First-principles data

According to r2SCAN, B₁₅Fe₆₇Y₁₈ amorphous alloy (remark: a learned potential made the glass; the density missed its lab check) has a mean coordination by solid-angle shells of 11.460 and a mean bond length by solid-angle shells of 2.671 Å. At the r2SCAN level, ZrAu₂ in #139 shows a Néel point of 73 K and a Curie-Weiss temperature θ_CW of 112 K. At the r2SCAN level, CaPtZn in #63 shows an electric field gradient V_zz at Pt of 16.8 ×10²¹ V/m² and an asymmetry parameter η of the Pt EFG tensor of 0.39. According to r²SCAN + spin-orbit coupling, holes in hexagonal Sb2Te in P-3m1 (remark: The undoped crystal's own electrons and holes change the coefficient by 10 μV/K or more up to 10¹⁹ per cm³ at 300 K, up to 10²⁰ at 600 K and up to 10²⁰ at 900 K, and the second set's often at heavier doping and lower temperature too. Those values, of which some even have their sign reversed, hang on the gap, and on giving electrons and holes the same relaxation time. r2SCAN can close a real gap) has a thermoelectric power at room temperature and a carrier density of 1e+18 cm⁻³ of 46 μV K⁻¹ and a thermoelectric power at room temperature and a carrier density of 1e+21 cm⁻³ of 21 μV K⁻¹. At the r²SCAN+rVV10 level, Ba₆PtP₂ in #12 shows a net magnetization of 0.00 μB/atom. According to HSE06 + spin-orbit coupling, Bi₄GeSe₇ in #164 has a Seebeck tensor component S_aa at 600 K without doping of -95 μV K⁻¹, a Seebeck tensor component S_aa at 900 K without doping of -88 μV K⁻¹, an intrinsic S_cc(300 K) of -70 μV K⁻¹, an intrinsic S_cc(600 K) of 133 μV K⁻¹ and an intrinsic S_cc(900 K) of 254 μV K⁻¹. At the r²SCAN+U level, CeH₂CP₂O₆ in #12 (for T = 600 K) shows a mode-heat-capacity-weighted average anharmonic linewidth as a percentage of frequency of 3.3. At the r²SCAN+rVV10 level, BaAu₂GeS₄ in #23 shows a one-dimensional r.m.s. amplitude of vibration of barium atoms at 0 K of 0.047 Å, a one-dimensional r.m.s. amplitude of vibration of gold atoms at 0 K of 0.041 Å, a one-dimensional r.m.s. amplitude of vibration of germanium atoms at 0 K of 0.043 Å and a one-dimensional r.m.s. amplitude of vibration of sulfur atoms at 0 K of 0.055 Å. At the r2SCAN level, the 189Os Mössbauer spectrum of EuOs2P2 in I4/mmm shows a quadrupole coupling eQV_zz at the Os site of 13.72 mm/s, an electric field gradient V_zz at Os of 19.3 ×10²¹ V/m² and an asymmetry parameter η of the Os EFG tensor of 0.00. According to r2SCAN, ZrFeNiSi2 in I-4m2 has a Néel point of 116 K. According to r²SCAN + spin-orbit coupling, hole carriers in SrCaYBiO₆ in #2 has a peak thermoelectric power factor per relaxation time at room temperature of 15 ×10¹⁰ W/(m K² s), a peak thermoelectric power factor per relaxation time at 600 K of 22 ×10¹⁰ W/(m K² s) and a peak thermoelectric power factor per relaxation time at 900 K of 24 ×10¹⁰ W/(m K² s). At the r²SCAN + spin-orbit coupling level, TaMnGa in Imma shows a magnetocrystalline anisotropy K of 5.40 MJ/m³ and a magnetocrystalline anisotropy (MCA) of 1.5 meV per magnetic atom.